Compound  Space group  Case  Method  Remark  Vertical transition energy for radiative electron capture, initial charge state +2 [eV]  Vertical optical ionization energy, electron to the conduction band, initial charge state +1 [eV]
rutile TiO2  P42/mnm  Tc on Ti's site, net spin 1 μB at charge +2 and 2 μB at charge +1  r²SCAN  depends on the cell's size; such energies were too low in their lab check  0.56  2.01